GGA-PBEsol run on Sr2N [R-3m], uniaxial [0001] strain of +0.5% finished: density of states within about 0.2 eV of the Fermi energy = 0.325 states/eV per atom, mean Fermi velocity ⟨v_F⟩ = 4.621 10⁵ m/s, strain energy per atom = 0.079 meV/atom, σ_uniaxial (tensile > 0) = 0.218 GPa
GGA-PBEsol run on Sc2O3 [P-3m1] finished: crystallographic density D_x = 4.238 g cm⁻³, mean distance to the closest neighbouring atom = 2.092 Å, cell length a = 3.355 Å, lattice parameter c = 5.544 Å, average of the 7 shortest interatomic distances from the Sc site = 2.201 Å; vs experiment: Sc2O3 (Ia-3): density = 3.86 g/cm³ (calculated theoretical (pore-free) density)